Computed values

Q: What does r2SCAN+U give for the (10-1) surface of SrAg2NiF6 (P21/c) (ending in F over F, F and Ag)?
A: The local magnetic moment of the topmost Ni atoms is 1.72 μ_B.

Q: What does r2SCAN+rVV10 with HSE06 band edges give for iron replacing molybdenum in 2H-molybdenum diselenide (remark: The perfect crystal gains by a distortion that a defect or a carrier set off in another calculation, so it is probably unstable at 0 K, and these numbers are for the undistorted form)?
A: The trap level E_t − E_v (+/0) is 0.33 eV, the trap depth E_c − E_t (+/0) is 1.14 eV, the trap level E_t − E_v (0/-) is 0.84 eV, the trap depth E_c − E_t (0/-) is 0.63 eV, the trap level E_t − E_v (-/2-) is 1.15 eV and the trap depth E_c − E_t (-/2-) is 0.32 eV.

Q: What does r2SCAN with HSE06 band edges give for interstitial W in Sr3WN4 (Pmn21) (in the growth that favours it most) (remark: further charges may be stable)?
A: The formation energy E_f of the defect with charge -2 for a Fermi level at the top of the valence band is 13.46 eV.

Q: What does r2SCAN with HSE06 band edges give for lead replacing bismuth in sillenite-type Bi12TiO20?
A: The PL band width W(300 K) for electron capture by the 0 state is 0.55 eV.

Q: What does r2SCAN with HSE06 band edges give for nitrogen replacing selenium in beta-LiAsSe2 (site 4a at 0.26 0.29 0.28, in the growth that favours it most)?
A: The formation energy E_f of the defect with charge +1 for a Fermi level at the top of the valence band is 2.55 eV, the formation energy E_f of the defect with charge 0 for a Fermi level at the top of the valence band is 2.71 eV and the formation energy E_f of the defect with charge -1 for a Fermi level at the top of the valence band is 3.19 eV.

Q: What does r2SCAN with HSE06 band edges give for the nitrogen self-interstitial in spinel tin nitride (Fd-3m, #227) (remark: further charges may be stable)?
A: The 0–0 transition energy for electron capture starting from charge state +3 is 0.86 eV and the lattice relaxation energy for electron capture by the +3 charge state is 1.13 eV.

Q: What does r2SCAN give for the ScRhGe(0001) surface (P-62m, #189) (top layer Sc3Ge, then Rh3Ge2)?
A: The work function Φ is 3.62 eV.

Q: What does HSE06 give for magnesium replacing indium adjacent to silicon replacing indium in indium phosphide (remark: shallow levels aren't counted)?
A: The stable charge state for all Fermi levels in the gap is 0 e.

Q: What does HSE06 give for yttrium replacing thorium in Rb2ThF6 (P-62m, #189) (remark: further charges may be stable)?
A: The trap level E_t − E_v (0/-) is 1.61 eV and the trap depth E_c − E_t (0/-) is 7.11 eV.

Q: What does r2SCAN with HSE06 band edges give for N on C's site in B2CS (I-42d) (in the growth that favours it most)?
A: The defect formation energy at mid-gap is 1.82 eV.

Task: estimate the r2SCAN with HSE06 band edges result for the hydrogen self-interstitial in Sr2MgH6 (P-3m1, #164) (in equilibrium with the phases into which the crystal would decompose).
Answer: defect formation energy at mid-gap 1.35 eV

Task: estimate the r2SCAN with HSE06 band edges result for a barium-site vacancy in BaLa2PtO5 (P4/mbm, #127) (remark: further charges may be stable).
Answer: PL band width W(300 K) for electron capture by the -1 state 0.52 eV